Simulation summary

Q: What does r²SCAN+rVV10 give for an N atom (bonded to 3 C; one of 2 alike) of intact adsorbed 1,3-dimethylimidazol-2-ylidene on amorphous SiO2 with 4.1 Si-CH3 per nm² (coverage 0.69 per nm²) (remark: one small patch, and a learned potential made the glass)?
A: The minimum N–C bond length is 1.36 Å, the length of the longest nitrogen–carbon bond is 1.46 Å and the height along the surface normal, measured from the adsorbate-free slab's topmost heavy atom is -1.1 Å.

Task: estimate the r²SCAN+rVV10 result for an N atom (in C9H17N2O3Zr; bonded to 2 C and Zr, and to Zr of the surface; one of 2 alike) of the adsorbed product of the step O-Zr(C5H5)(NMe2)2* + O3 → O-Zr(NMe2)2(C5H5O3)* (earlier: ZrCp(NMe2)3 binds at O-H and loses NMe2 as HNMe2) on (-111)-oriented monoclinic ZrO2 after surface hydroxylation (4.5 × 10¹⁴ OH/cm² in bridging sites) (areal coverage of 0.75 per square nanometer) (remark: the product may have lower forms).
Answer: minimum N–C bond length 1.46 Å, length of the longest nitrogen–carbon bond 1.47 Å, N–Zr bond length 2.23 Å, distance from adsorbate N to the bonded surface Zr atom 2.42 Å and height along the surface normal, measured from the adsorbate-free slab's topmost heavy atom 0.9 Å

Task: estimate the r²SCAN+rVV10 result for an N atom (bonded to 2 C and Hf) of intact adsorbed Hf(NMe2)4 on uncovered (0001) face of ruthenium (areal coverage of 0.99 per square nanometer).
Answer: minimum N–C bond length 1.44 Å, length of the longest nitrogen–carbon bond 1.45 Å, N–Hf bond length 2.09 Å and height along the surface normal, measured from the adsorbate-free slab's topmost heavy atom 4.6 Å

Q: What does r²SCAN+rVV10 give for an N atom (bonded to 2 C, and to Ti of the surface) of intact adsorbed imidazole on TiN(100) (clean surface) (areal coverage of 0.86 per square nanometer)?
A: The minimum N–C bond length is 1.32 Å, the length of the longest nitrogen–carbon bond is 1.37 Å, the distance from adsorbate N to the bonded surface Ti atom is 2.25 Å and the height along the surface normal, measured from the adsorbate-free slab's topmost heavy atom is 2.2 Å.

Q: What does r²SCAN+rVV10 give for an N atom (in C2H8NSi; bonded to 2 C and Si, and to Zn of the surface) of reacted SiH3(NMe2) (split into C2H8NSi (on O and Zn) and H (on Ga)) on bare amorphous InGaZnO4 (coverage 0.86 per nm²) (remark: one small patch, and a learned potential made the glass; other products may be lower)?
A: The minimum N–C bond length is 1.48 Å, the length of the longest nitrogen–carbon bond is 1.50 Å, the N–Si bond length is 1.82 Å, the distance from adsorbate N to the bonded surface Zn atom is 2.09 Å and the height along the surface normal, measured from the adsorbate-free slab's topmost heavy atom is 0.4 Å.

Q: What does r²SCAN+rVV10 give for an N atom (bonded to 2 C and Hf, and to Al of the surface; one of 2 alike) of intact adsorbed Hf(NMe2)4 on NiAl(110) (clean surface) (areal coverage of 1.08 per square nanometer)?
A: The minimum N–C bond length is 1.47 Å, the length of the longest nitrogen–carbon bond is 1.48 Å, the N–Hf bond length is 2.34 Å, the distance from adsorbate N to the bonded surface Al atom is 1.99 Å and the height along the surface normal, measured from the adsorbate-free slab's topmost heavy atom is 2.4 Å.

Task: estimate the r²SCAN+rVV10 result for an N atom (in C2H6N; bonded to 2 C, and to 2 Hf of the surface) of the adsorbed product of the step SiMe3(NMe2) → SiMe3* + NMe2* on clean m-HfO2(-111) (areal coverage of 0.76 per square nanometer) (remark: the product may have lower forms).
Answer: minimum N–C bond length 1.47 Å, length of the longest nitrogen–carbon bond 1.48 Å, minimum N–Hf bond distance to the substrate 2.25 Å, largest N(adsorbate)–Hf(surface) bond distance 2.57 Å and height along the surface normal, measured from the adsorbate-free slab's topmost heavy atom 0.6 Å

Task: estimate the r²SCAN+rVV10 result for an N atom (bonded to 2 C) of intact adsorbed 1,2,4-triazole on Mo(110)-(2×1) with 0.5 ML of O in threefold hollow sites (areal coverage of 0.89 per square nanometer).
Answer: minimum N–C bond length 1.33 Å, length of the longest nitrogen–carbon bond 1.34 Å and height along the surface normal, measured from the adsorbate-free slab's topmost heavy atom 3.3 Å

Task: estimate the r²SCAN+rVV10 result for an N atom (bonded to 2 C and Zr) of intact adsorbed ZrCp(NMe2)3 on bare α-Al2O3 (0001) substrate (areal coverage of 0.73 per square nanometer) (remark: partly dissociated, with a bond stretched by over 18%; at best metastable, as a reacted form is lower).
Answer: minimum N–C bond length 1.44 Å, length of the longest nitrogen–carbon bond 1.45 Å, N–Zr bond length 2.03 Å and height along the surface normal, measured from the adsorbate-free slab's topmost heavy atom 2.9 Å